orthorhombic LaSO(1 1 0) (Cmce), 10.7 Å film; HSE06@PBE; ionization potential: 4.23 eV
hexagonal Ca2NCl (calcium nitride chloride) (P63/mmc), (11-20) surface plane, 7.2 Å film; HISS; ionization potential: 3.87 eV
CoTeBr (C2/m), sheet, 1 layer; DFT-LDA; ionization potential: 5.24 eV
trigonal Sn2TeS6 (P-31m), two-dimensional crystal, 1 layer; revTPSS; ionization potential: 6.12 eV
trigonal RbScHgBr6(11-20) (P312), 10.6 Å film; HSE06 hybrid DFT; ionization potential: 7.65 eV
SrPtH4 (Immm), (001) surface, 14.0 Å film; vdW-DF3-opt1; ionization potential: 6.06 eV
trigonal BaBePH(11-20) (P3m1), 17.9 Å film; r2SCAN+D4; ionization potential: 3.78 eV
orthorhombic Ga3N2P(1 0 0) (Imm2), 6.8 Å film; r2SCAN+D3(BJ); ionization potential: 5.64 eV
orthorhombic CaZrO3 (calcium zirconium trioxide) (Cmcm), (0 1 0) surface plane, 15.5 Å film; r2SCAN meta-GGA; ionization potential: 3.14 eV
AlPSe3 (R3), sheet, 2 layers; HSE06+D3(BJ) (remark: doubtful); ionization potential: 4.47 eV
roterbärite (CuPdBiSe3), (0 0 1) surface plane, 13.3 Å film; HSE12; ionization potential: 5.81 eV
hexagonal SrIn2N2(11-20) (P63/mmc), 3.5 Å film; BEEF-vdW; ionization potential: 3.25 eV
trigonal KMgSbCl6(11-20) (P312), 6.7 Å film; HSE06 hybrid DFT; ionization potential: 7.96 eV
ZrSHBr (R3m), sheet, 4 layers; r2SCAN+D3(BJ)-ATM (remark: doubtful); ionization potential: 6.99 eV
cubic K2NaIrH6(1 1 0) (Fm-3m), 11.3 Å film; MVS; ionization potential: 4.54 eV
BaLaS2F (P4/nmm), (100) surface, 8.3 Å film; r2SCAN meta-GGA; ionization potential: 5.25 eV
CaCuBi (Pnma), (010) surface, 4.6 Å film; r2SCAN meta-GGA; ionization potential: 3.30 eV
Ga3Al2As4Sb (Cm), (010) surface, 8.2 Å film; r2SCAN meta-GGA; ionization potential: 5.26 eV
InAs (P42/mnm), (001) surface, 8.6 Å film; HSEsol; ionization potential: 5.50 eV [measured: InAs (F-43m): ionisation energy 5.3 eV (photoemission threshold)]
tetragonal CaAl2Te4(1 0 0) (I422), 8.0 Å film; r2SCAN meta-GGA; ionization potential: 5.96 eV
triclinic ReSTe (P-1), two-dimensional crystal, 1 layer; r2SCAN+D3(BJ); ionization potential: 5.21 eV
orthorhombic Cd2HgS2Te(1 0 0) (Imm2), 12.9 Å film; HSE06 hybrid DFT; ionization potential: 6.01 eV
In3AlSb4 (P3m1), (11-20) surface, 9.1 Å film; DFT (PBEsol); ionization potential: 4.86 eV
rhombohedral La2NiZnO6(11-20) (R-3), 11.0 Å film; HSE06 hybrid DFT; ionization potential: 7.14 eV